DFT results

According to HSE06 on r²SCAN geometries, a Ga atom (with a share of the trapped electrons; neighbours O at 1.89, 1.92 and 1.94 Å; nearest metal Zn at 2.38 Å; 3.25 Å from the defect) at interstitial H (charge -1; as a hydroxyl; nearest metals Zn at 2.4 Å, Zn at 2.5 Å, Ga at 2.5 Å, Zn at 2.8 Å and In at 3.1 Å) in amorphous In-Ga-Zn oxide (In:Ga:Zn = 1:3:2) (remark: such values missed their lab check; a learned potential made the glass; metals trap two of the electrons, and in HSE06 such forms are almost never as stable as charge +1; includes a lasting rearrangement of the glass) has a gallium-71 quadrupolar coupling C_Q of -32.4 MHz and an electric field gradient asymmetry parameter of 0.15. According to HSE06 on r²SCAN geometries, a Ga atom (bonded to 4 O; 2.76 Å from the defect) at interstitial H (charge -1; as a hydroxyl; nearest metals Ga at 2.4 Å, Zn at 2.4 Å, Ga at 2.7 Å, Ga at 2.8 Å and Ga at 2.8 Å) in gallium zinc oxide (amorphous, 1 Ga per 1 Zn) (remark: such values missed their lab check; a learned potential made the glass; metals trap two of the electrons, and in HSE06 such forms are almost never as stable as charge +1; includes a lasting rearrangement of the glass) has a gallium-71 quadrupolar coupling C_Q of 17.4 MHz. At the HSE06 on r²SCAN geometries level, a Ga atom (bonded to 4 O at 1.81 to 1.86 Å) in gallium zinc oxide (amorphous, 1 Ga per 5 Zn) (defect-free, quenched sample 2) (remark: such values missed their lab check; a learned potential made the glass) shows a gallium-71 quadrupolar coupling C_Q of -12.8 MHz. At the HSE06 on r²SCAN geometries level, a Ga atom (bonded to 4 O; 2.80 Å from the defect) at an O vacancy holding two H (charge +2; as one H on metal and a hydroxyl; the missing O was bonded to 2 Ga and 1 Zn; nearest metals Ga at 1.8 Å, Ga at 1.9 Å, Zn at 2.1 Å, Ga at 2.5 Å and Ga at 3.7 Å) in amorphous indium gallium zinc oxide with an atomic ratio of In:Ga:Zn = 2:1:1 (remark: such values missed their lab check; a learned potential made the glass) shows a gallium-71 quadrupolar coupling C_Q of 22.0 MHz. According to LAK on r²SCAN geometries, a Ga atom (bonded to 4 O; 3.88 Å from the defect) at interstitial H (charge -1; as H on metal; nearest metals Zn at 1.6 Å, Zn at 1.7 Å, Zn at 2.9 Å, Ga at 3.2 Å and In at 3.5 Å) in amorphous indium gallium zinc oxide with an atomic ratio of In:Ga:Zn = 1:1:4 (remark: such values missed their lab check; a learned potential made the glass; usually not the lowest form at this charge; includes a lasting rearrangement of the glass) has a gallium-71 quadrupolar coupling C_Q of -14.8 MHz. According to HSE06 on r²SCAN geometries, a Ga atom (bonded to 4 O at 1.83 to 1.90 Å) (the higher in coupling of 2 such) in low-density amorphous InGaZnO<sub>4</sub> (4.75 g/cm³) (defect-free, quenched sample 3) (remark: such values missed their lab check; a learned potential made the glass; the sign means little, as η is near 1) has a gallium-71 quadrupolar coupling C_Q of -18.3 MHz. According to LAK on r²SCAN geometries, a Ga atom (bonded to 4 O; 3.03 Å from the defect) at an O vacancy holding one H (charge -1; as H on metal; the missing O was bonded to 1 In and 2 Ga; nearest metals Ga at 1.7 Å, In at 1.8 Å, Ga at 2.3 Å, Ga at 3.2 Å and Ga at 3.3 Å) in amorphous indium gallium zinc oxide with an atomic ratio of In:Ga:Zn = 1:4:1 (remark: such values missed their lab check; a learned potential made the glass; metals trap two of the electrons, and in HSE06 such forms are almost never as stable as charge +1) has a gallium-71 quadrupolar coupling C_Q of 17.9 MHz. According to r2SCAN, a Ga atom (bonded to 4 O; 3.21 Å from the defect) at interstitial H (charge -1; as H on metal; nearest metals Ga at 1.5 Å, Ga at 3.0 Å, In at 3.0 Å, Ga at 3.1 Å and Ga at 3.2 Å) in indium gallium oxide (amorphous, 3 In per 1 Ga) (remark: such values missed their lab check; a learned potential made the glass; usually not the lowest form at this charge) has a gallium-71 quadrupolar coupling C_Q of 19.0 MHz and an electric field gradient asymmetry parameter of 0.64. According to LAK on r²SCAN geometries, a Ga atom (bonded to 4 O; 2.61 Å from the defect) at interstitial H (charge +1; as a hydroxyl; nearest metals In at 2.3 Å, Ga at 2.6 Å, In at 2.6 Å, In at 2.7 Å and Ga at 2.9 Å) in amorphous In-Ga-Zn oxide (In:Ga:Zn = 2:2:1) (remark: such values missed their lab check; a learned potential made the glass) has a gallium-71 quadrupolar coupling C_Q of 11.9 MHz. According to r2SCAN, a Ga atom (bonded to 4 O; to 5 O without the defect; 2.75 Å from the defect) at interstitial H (charge -1; as a hydroxyl; nearest metals Ga at 2.3 Å, Zn at 2.4 Å, Ga at 2.7 Å, Ga at 2.8 Å and Zn at 2.9 Å) in amorphous Ga-Zn oxide (Ga:Zn = 1:2) (remark: such values missed their lab check; a learned potential made the glass; metals trap two of the electrons, and in HSE06 such forms are almost never as stable as charge +1) has a gallium-71 quadrupolar coupling C_Q of -22.6 MHz and an electric field gradient asymmetry parameter of 0.39. According to r2SCAN, a Ga atom (bonded to 4 O at 1.83 to 1.90 Å) in amorphous indium gallium zinc oxide with an atomic ratio of In:Ga:Zn = 2:3:1 (defect-free, quenched sample 2) (remark: such values missed their lab check; a learned potential made the glass) has a gallium-71 quadrupolar coupling C_Q of 10.7 MHz and an electric field gradient asymmetry parameter of 0.69. At the HSE06 on r²SCAN geometries level, a Ga atom (bonded to 5 O; 3.71 Å from the defect) at interstitial H (charge -1; as a hydroxyl; nearest metals Ga at 2.6 Å, Ga at 2.6 Å, Ga at 2.8 Å, Ga at 2.8 Å and Ga at 2.9 Å) in amorphous form of Ga<sub>2</sub>O<sub>3</sub> (remark: such values missed their lab check; a learned potential made the glass; metals trap two of the electrons, and in HSE06 such forms are almost never as stable as charge +1) shows a gallium-71 quadrupolar coupling C_Q of 13.6 MHz. According to r2SCAN, a Ga atom (bonded to 4 O; 3.34 Å from the defect) at an O vacancy holding two H (charge 0; as two H on metals; the missing O was bonded to 3 In and 1 Ga; nearest metals Ga at 1.9 Å, In at 2.3 Å, In at 2.6 Å, In at 2.6 Å and Ga at 3.3 Å) in amorphous indium gallium zinc oxide with an atomic ratio of In:Ga:Zn = 2:1:2 (remark: such values missed their lab check; a learned potential made the glass; the sign means little, as η is near 1) has a gallium-71 quadrupolar coupling C_Q of -20.6 MHz and an electric field gradient asymmetry parameter of 0.94. At the HSE06 on r²SCAN geometries level, a Ga atom (bonded to 5 O; 3.44 Å from the defect) at interstitial H (charge -1; as H on metal; nearest metals In at 1.8 Å, Ga at 2.1 Å, In at 2.3 Å, Ga at 3.3 Å and In at 3.4 Å) in amorphous In-Ga oxide (In:Ga = 1:1) (remark: such values missed their lab check; a learned potential made the glass; usually not the lowest form at this charge) shows a gallium-71 quadrupolar coupling C_Q of -8.8 MHz. At the HSE06 on r²SCAN geometries level, a Ga atom (bonded to 4 O; 2.80 Å from the defect) at interstitial H (charge +1; as a hydroxyl; nearest metals Ga at 2.3 Å, In at 2.5 Å, Ga at 2.7 Å, Ga at 2.8 Å and In at 3.1 Å) in indium gallium oxide (amorphous, 1 In per 2 Ga) (remark: such values missed their lab check; a learned potential made the glass) shows a gallium-71 quadrupolar coupling C_Q of 16.0 MHz. At the HSE06 on r²SCAN geometries level, a Ga atom (with a share of the trapped electrons; neighbours O at 1.87, 1.87 and 1.91 Å; nearest metal In at 2.67 Å; 1.76 Å from the defect) at an O vacancy (charge 0; the missing O was bonded to 1 In, 2 Ga and 1 Zn; nearest metals In at 1.4 Å, Ga at 1.8 Å, Zn at 2.5 Å, Ga at 2.5 Å and Ga at 3.5 Å) in amorphous indium gallium zinc oxide with an atomic ratio of In:Ga:Zn = 1:2:1 (remark: such values missed their lab check; a learned potential made the glass) shows a gallium-71 quadrupolar coupling C_Q of 13.9 MHz and an electric field gradient asymmetry parameter of 0.67.